{"formula": "an SnS-type monolayer of SnSe", "case": "at +2% biaxial strain, relaxed from a polar start", "xc": "r²SCAN+rVV10", "remark": "not checked against measurements", "armchair-direction cell parameter [angstrom]": 4.571, "lattice constant along the zigzag (ZZ) axis [angstrom]": 4.259, "thickness measured from the bottom atomic plane to the top atomic plane [angstrom]": 2.88, "polar displacement of the metal atoms along the armchair direction [angstrom]": 0.437, "in-plane 2D electric polarization [pC/m]": 325, "effective charge from the dipole moment per metal atom divided by its polar displacement [e]": 4.5}
{"formula": "2D SnS (monolayer, SnS prototype)", "case": "ε_armchair = +2%, zigzag axis fixed, relaxed from a polar configuration", "xc": "r²SCAN+rVV10", "remark": "not checked against measurements", "armchair-direction cell parameter [angstrom]": 4.423, "lattice constant along the zigzag (ZZ) axis [angstrom]": 3.965, "thickness measured from the bottom atomic plane to the top atomic plane [angstrom]": 2.94, "polar displacement of the metal atoms along the armchair direction [angstrom]": 0.476, "in-plane 2D electric polarization [pC/m]": 366, "effective charge from the dipole moment per metal atom divided by its polar displacement [e]": 4.2}